Calculated properties

| compound | space group | functional | result |
|---|---|---|---|
| Gd<sub>4</sub>Al<sub>4</sub>O<sub>11</sub> | Pm, no. 6 | r2SCAN meta-GGA | Gd-projected mean phonon frequency 129 cm^-1; Al-projected mean phonon frequency 417 cm^-1; O-projected mean phonon frequency 451 cm^-1 |
| SrTa<sub>2</sub>O<sub>6</sub> | P4/mmm, no. 123 | r2SCAN meta-GGA | Sr-projected mean phonon frequency 136 cm^-1; Ta-projected mean phonon frequency 184 cm^-1; O-projected mean phonon frequency 418 cm^-1 |
| CdZnS<sub>2</sub> | Cm, no. 8 | r2SCAN meta-GGA | Cd-projected mean phonon frequency 101 cm^-1; Zn-projected mean phonon frequency 145 cm^-1; S-projected mean phonon frequency 260 cm^-1 |
| Cs<sub>2</sub>CuCl<sub>4</sub> | Pnma, no. 62 | r2SCAN+rVV10 | Cs-projected mean phonon frequency 54 cm^-1; Cu-projected mean phonon frequency 159 cm^-1; Cl-projected mean phonon frequency 143 cm^-1 |
| BeCN2 | I-4m2 | r2SCAN meta-GGA | Be-projected mean phonon frequency 593 cm^-1; C-projected mean phonon frequency 904 cm^-1; N-projected mean phonon frequency 659 cm^-1 |
| Cu<sub>2</sub>BeSiTe<sub>4</sub> | I-42m, no. 121 | r2SCAN+rVV10 | Cu-projected mean phonon frequency 140 cm^-1; Be-projected mean phonon frequency 397 cm^-1; Si-projected mean phonon frequency 306 cm^-1; Te-projected mean phonon frequency 121 cm^-1 |
| CrSnIrO6 | P42nm | r2SCAN+U | Cr-projected mean phonon frequency 313 cm^-1; Sn-projected mean phonon frequency 208 cm^-1; Ir-projected mean phonon frequency 209 cm^-1; O-projected mean phonon frequency 492 cm^-1 |
| La15GdO24 | C2 | r2SCAN meta-GGA | La-projected mean phonon frequency 141 cm^-1; Gd-projected mean phonon frequency 135 cm^-1; O-projected mean phonon frequency 332 cm^-1 |
| KBPO<sub>4</sub>F | Cc, no. 9 | r2SCAN meta-GGA | K-projected mean phonon frequency 120 cm^-1; B-projected mean phonon frequency 864 cm^-1; P-projected mean phonon frequency 652 cm^-1; O-projected mean phonon frequency 562 cm^-1; F-projected mean phonon frequency 354 cm^-1 |
| FeUO<sub>4</sub> | Pca2<sub>1</sub>, no. 29 | r2SCAN+U | Fe-projected mean phonon frequency 198 cm^-1; U-projected mean phonon frequency 155 cm^-1; O-projected mean phonon frequency 371 cm^-1 |
| Sr3(BO3)2 | R-3c | r2SCAN meta-GGA | Sr-projected mean phonon frequency 146 cm^-1; B-projected mean phonon frequency 879 cm^-1; O-projected mean phonon frequency 454 cm^-1 |
| Er6Cu16Al7 | Fm-3m | r2SCAN meta-GGA | Er-projected mean phonon frequency 103 cm^-1; Cu-projected mean phonon frequency 149 cm^-1; Al-projected mean phonon frequency 277 cm^-1 |
| Ba<sub>2</sub>Cu<sub>2</sub>AlF<sub>12</sub> | P-1, no. 2 | r2SCAN meta-GGA | Ba-projected mean phonon frequency 89 cm^-1; Cu-projected mean phonon frequency 251 cm^-1; Al-projected mean phonon frequency 444 cm^-1; F-projected mean phonon frequency 294 cm^-1 |
| Ba<sub>3</sub>Hf<sub>2</sub>O<sub>7</sub> | I4/mmm, no. 139 | r2SCAN meta-GGA | Ba-projected mean phonon frequency 103 cm^-1; Hf-projected mean phonon frequency 166 cm^-1; O-projected mean phonon frequency 362 cm^-1 |
| BaMnO2Br | Cmcm | r2SCAN+U | Ba-projected mean phonon frequency 97 cm^-1; Mn-projected mean phonon frequency 271 cm^-1; O-projected mean phonon frequency 420 cm^-1; Br-projected mean phonon frequency 84 cm^-1 |
| BiAlTeO<sub>6</sub> | P-31c, no. 163 | r2SCAN meta-GGA | Bi-projected mean phonon frequency 93 cm^-1; Al-projected mean phonon frequency 414 cm^-1; Te-projected mean phonon frequency 262 cm^-1; O-projected mean phonon frequency 464 cm^-1 |
| Hg<sub>3</sub>AsS<sub>4</sub>Cl | P6<sub>3</sub>mc, no. 186 | r2SCAN+rVV10 | Hg-projected mean phonon frequency 60 cm^-1; As-projected mean phonon frequency 167 cm^-1; S-projected mean phonon frequency 251 cm^-1; Cl-projected mean phonon frequency 117 cm^-1 |
| Sr2Cu3O4Cl2 | I4/mmm | r2SCAN meta-GGA | average phonon frequency ⟨ω⟩ 249 cm^-1; Θ<sub>D</sub> from the first moment of the phonon DOS 478 K; max. phononic bandgap width 0 cm^-1; zero-point vibrational energy (ZPVE) 46.3 meV/atom; c<sub>V</sub>(298 K) 0.472 J/(g K) |
| YAlTe<sub>2</sub> | Pm, no. 6 | r2SCAN+rVV10 | average phonon frequency ⟨ω⟩ 140 cm^-1; Θ<sub>D</sub> from the first moment of the phonon DOS 268 K; max. phononic bandgap width 28 cm^-1; zero-point vibrational energy (ZPVE) 26.0 meV/atom; c<sub>V</sub>(298 K) 0.257 J/(g K) |
| Ga2GeTe | I-42d | r2SCAN+rVV10 | Ga-projected mean phonon frequency 158 cm^-1; Ge-projected mean phonon frequency 184 cm^-1; Te-projected mean phonon frequency 113 cm^-1 |
| Bi<sub>3</sub>InS<sub>6</sub> | R3m, no. 160 | r2SCAN+rVV10 | Bi-projected mean phonon frequency 78 cm^-1; In-projected mean phonon frequency 102 cm^-1; S-projected mean phonon frequency 203 cm^-1 |
| Sr<sub>2</sub>Sn<sub>3</sub>O<sub>8</sub> | C2/m, no. 12 | r2SCAN meta-GGA | Sr-projected mean phonon frequency 146 cm^-1; Sn-projected mean phonon frequency 208 cm^-1; O-projected mean phonon frequency 431 cm^-1 |
| Hf<sub>4</sub>TiC<sub>5</sub> | I4/m, no. 87 | r2SCAN meta-GGA | Hf-projected mean phonon frequency 163 cm^-1; Ti-projected mean phonon frequency 258 cm^-1; C-projected mean phonon frequency 564 cm^-1 |
| Mn<sub>2</sub>HfTe<sub>4</sub> | C2/m, no. 12 | r2SCAN+rVV10 | average phonon frequency ⟨ω⟩ 111 cm^-1; Θ<sub>D</sub> from the first moment of the phonon DOS 212 K; max. phononic bandgap width 0 cm^-1; zero-point vibrational energy (ZPVE) 20.6 meV/atom; c<sub>V</sub>(298 K) 0.213 J/(g K) |
| Lu4Zr3O12 | P1 | r2SCAN meta-GGA | Lu-projected mean phonon frequency 137 cm^-1; Zr-projected mean phonon frequency 224 cm^-1; O-projected mean phonon frequency 433 cm^-1 |
| YPdGa | Pnma, no. 62 | r2SCAN meta-GGA | Y-projected mean phonon frequency 126 cm^-1; Pd-projected mean phonon frequency 112 cm^-1; Ga-projected mean phonon frequency 149 cm^-1 |
| KAg<sub>2</sub>PS<sub>4</sub> | I-42m, no. 121 | r2SCAN meta-GGA | K-projected mean phonon frequency 111 cm^-1; Ag-projected mean phonon frequency 62 cm^-1; P-projected mean phonon frequency 396 cm^-1; S-projected mean phonon frequency 237 cm^-1 |
| In<sub>2</sub>SnSe | I-42d, no. 122 | r2SCAN+rVV10 | average phonon frequency ⟨ω⟩ 116 cm^-1; Θ<sub>D</sub> from the first moment of the phonon DOS 223 K; max. phononic bandgap width 0 cm^-1; zero-point vibrational energy (ZPVE) 21.6 meV/atom; c<sub>V</sub>(298 K) 0.226 J/(g K) |
| CuAu-ordered InGaP<sub>2</sub> | P-4m2, no. 115 | r2SCAN meta-GGA | In-projected mean phonon frequency 127 cm^-1; Ga-projected mean phonon frequency 169 cm^-1; P-projected mean phonon frequency 303 cm^-1 |
| RbNaS | P4/nmm, no. 129 | r2SCAN+rVV10 | Rb-projected mean phonon frequency 72 cm^-1; Na-projected mean phonon frequency 180 cm^-1; S-projected mean phonon frequency 171 cm^-1 |
| AgAuTeS<sub>3</sub> | P2<sub>1</sub>/m, no. 11 | r2SCAN meta-GGA | average phonon frequency ⟨ω⟩ 174 cm^-1; Θ<sub>D</sub> from the first moment of the phonon DOS 334 K; max. phononic bandgap width 22 cm^-1; zero-point vibrational energy (ZPVE) 32.4 meV/atom; c<sub>V</sub>(298 K) 0.262 J/(g K) |
| C2H6KN4O4P | Fdd2 | r2SCAN+rVV10 | K-projected mean phonon frequency 108 cm^-1; C-projected mean phonon frequency 1000 cm^-1; P-projected mean phonon frequency 612 cm^-1; O-projected mean phonon frequency 489 cm^-1; N-projected mean phonon frequency 693 cm^-1; H-projected mean phonon frequency 1734 cm^-1 |